First-principles data

Within r2SCAN meta-GGA, orthorhombic B4 Ru1 U1 in Cmmm (+2% uniaxial strain along [001]) is found to have a theoretical electronic band gap of 0.0 eV.
Within HSE06 hybrid DFT, rhombohedral Ge8 Mo1 Ru6 W1 in R3 is found to have a theoretical electronic band gap of 0.0 eV.
Within WC, hexagonal Cd1 Ge2 Mn3 in P6/mmm is found to have a theoretical electronic band gap of 0.0 eV.
monoclinic Ag2 Al2 S3 Te1 in C2 was studied in DFT-LDA, where its theoretical electronic band gap equals 1.4 eV.
monoclinic C₄H₁₀N₂Se₄ in P2₁/c was studied in sX-LDA, where its theoretical electronic band gap equals 0.0 eV.
monoclinic Ca2 Cu1 F8 in C2/m (+3% biaxial strain in the (010) plane) was studied in HSE06 hybrid DFT, where its theoretical electronic band gap equals 1.0 eV.
cubic Ca1 Zn1 in Pm3̄m was studied in LDA (VWN), where its theoretical electronic band gap equals 0.0 eV.
Ba2GaO3Br in P4/nmm (on the lattice of Ba2InO3Br) was studied in GGA-PBEsol, where its theoretical electronic band gap equals 1.5 eV.